According to DFT (PBEsol), the (001) surface of Au₅Cu₆Zn (Immm) (slab thickness = 17.7 Å) has an E_vac − E_F of 4.87 eV.

At the DFT (PBEsol) level, a (110) surface slab of HfZr₂Ag (approximately 9 Å thick) shows an E_vac − E_F of 3.89 eV.